RuTaSi (Pnma) | r²SCAN, from the optical spectrum | free-carrier plasma frequency ωp 3.15 eV
Heusler Ru2TaGa (Fm-3m), (331) surface | DFT-r2SCAN | electron work function 4.47 eV
calcium monocarbide (Immm) | DFT-r2SCAN | calculated density 2.48 g/cm3 | energy relative to competing phases 154 meV/atom | cohesive energy 4.93 eV/atom | density of states at the Fermi level 0.59 per eV per atom
(101) PtS-type platinum monoxide surface | DFT-r2SCAN | electron work function 5.56 eV
Mo2O3 (Ia-3) | r²SCAN+U | magnetic moment per atom 0.00 μ_B/atom
SrCu4Zn2 (Pnma), (010) surface | DFT-r2SCAN | surface energy per unit area 0.94 J/m2
RhMnO4 (P2_1/c) | r²SCAN+U | cell volume per atom 9.8 Å3/atom
Pd4CuO5 (P4_2/m), temperature: 300 | Boltzmann equation in PET-MAD, on a structure that the potential relaxed and DFT didn't | relative coherence contribution to the lattice thermal conductivity at 300 K (BTE, machine-learned potential) 1.00 % | four-phonon scattering fraction for heat-carrying phonons at 300 K (BTE, MLIP) 7.0 % | mean free path above which phonons carry half of the heat at 300 K (Boltzmann transport, machine-learned potential) 113.3 nm | BTE-calculated a-axis lattice thermal conductivity κL at T = 300 K using a machine learning potential (MLP) 34.36 W/(m·K) | κ_lat along the b axis at 300 K from the phonon Boltzmann equation with a machine-learned potential 34.36 W/(m·K) | κL,c(300 K) from MLIP + phonon BTE 37.44 W/(m·K)
VFeCoO4 (P4_1) | r²SCAN+U | bulk modulus B 195 GPa
SrThTa2O8 (C2) | DFT-r2SCAN | calculated density 8.28 g/cm3 | energy relative to competing phases 50 meV/atom | cohesive energy 7.33 eV/atom
TlCsP2S6 (Imm2) | DFT-r2SCAN | computed band gap Eg 2.12 eV
(10-17) ordered Hf2In0.5Ga0.5C surface (R3m) | DFT-r2SCAN | surface energy per unit area 1.68 J/m2
AlMoGe (Fdd2) | DFT-r2SCAN | calculated density 7.25 g/cm3 | cohesive energy 4.62 eV/atom | density of states at the Fermi level 0.588 per eV per atom
BeK4P2 (R-3m) | DFT-r2SCAN | rigidity modulus 8.8 GPa | Young's modulus 22.9 GPa
Y4O4S3 (Amm2), temperature: 300 | DFT-HSE06 | HSE06 BTE lattice thermal conductivity κL in the best-conducting direction at 300 K 8.95 W/(m·K) | isotopically pure mean κL at 300 K (HSE06, BTE) 6.56 W/(m·K) | HSE06-BTE ratio of four-phonon to total scattering for heat-conducting modes at T = 300 K 5.8 % | κ-weighted median phonon MFP (HSE06, BTE, 300 K) 18.6 nm | lattice thermal conductivity along the a axis at 300 K from the Boltzmann transport equation with HSE06 7.16 W/(m·K) | lattice contribution to the thermal conductivity along b at 300 K (Boltzmann transport, HSE06 hybrid functional) 8.95 W/(m·K)
Ge2As2S7 (P-1), (001) surface | DFT-r2SCAN | ionization potential (IP) 6.80 eV
Sn4In17Mg4Y5N30 (P3), temperature: 300, grain: 50 | Boltzmann equation in PET-MAD, on a structure that the potential relaxed and DFT didn't | isotropic average of the lattice thermal conductivity κl at 300 K from MLP-based BTE calculations 20.37 W/(m·K) | lattice thermal conductivity along the most conductive direction at 300 K from the Boltzmann transport equation with a machine-learned potential 22.87 W/(m·K) | lowest directional lattice thermal conductivity at 300 K from the Boltzmann transport equation with a machine-learning interatomic potential 15.35 W/(m·K) | κL,max/κL,min at 300 K (MLIP, BTE) 1.49 | orientation-averaged phonon thermal conductivity at 300 K excluding phonon-isotope scattering (BTE with MLIP force constants) 20.61 W/(m·K) | average phonon broadening relative to mode frequency at 300 K from the BTE with a machine-learning force field 0.40 %
Sb2As (P-3m1) | r²SCAN+rVV10 | formation energy per atom 0.08 eV/atom
ordered Na0.5Li0.5Ca2SbO (I4/mmm), carriers: both | DFT-HSE06 | HSE06 electron effective mass along the lightest direction 0.10 m_0 | largest principal electron effective mass (HSE06) 0.39 m_0 | assured DOS mass md* for electrons from HSE06 0.23 m_0 | electron Fermi-surface complexity factor calculated with the HSE06 hybrid functional 1.2 | assured electron Fermi-surface complexity factor Nv*K* at the HSE06 level 1.2 | smallest HSE06-calculated vertical energy difference between the electron band and the next band near the CB edge 1.29 eV
Ta3LaO6 (P6_322), temperature: 300 | Boltzmann equation in r²SCAN | BTE-calculated mean phonon thermal conductivity κph at 300 K using the r²SCAN functional 26.42 W/(m·K) | smallest principal value of the lattice thermal conductivity tensor at 300 K calculated with the r²SCAN functional 7.98 W/(m·K) | r2SCAN anisotropy ratio (max/min) of the lattice thermal conductivity κL at 300 K 4.5 | mode-averaged phonon linewidth normalized by frequency at 300 K with the r2SCAN meta-GGA 0.5 % | proportion of κL due to wave-like phonon tunnelling at 300 K (Boltzmann equation, r2SCAN) 1.25 %
manganese distannide (I4/mcm), double counting: fixed, bands: r2scan, kelvin: 600 | r²SCAN+DMFT at 600 K with a fixed double counting, paramagnetic, with an assumed rate for phonons | DMFT resistivity at 600 K 110 μΩ cm | S (DMFT, 600 K) 6 μV K⁻¹
CrAl3O6 (R3), temperature: 300, grain: 20 | Boltzmann equation in r²SCAN+U | mean fractional linewidth ⟨Γ/ω⟩ at T = 300 K from the r2SCAN+U phonon Boltzmann equation 0.71 % | coherence fraction κC/κL at 300 K (r2SCAN+U, BTE) 1.24 %
Be12Pd3MgLa2 (P6/mmm) | DFT-r2SCAN | formation energy per atom -0.22 eV/atom
bismuth trioxide (I-43d) | DFT-r2SCAN | calculated density 7.08 g/cm3 | energy relative to competing phases 161 meV/atom | cohesive energy 3.74 eV/atom [observed: Bi2O3 (P21/c): cohesive energy 1735.6 kJ/mol (298.15 K, enthalpy of atomisation at 298 K); Bi2O3 (monoclinic, P21/c): density 9200 kg/m³]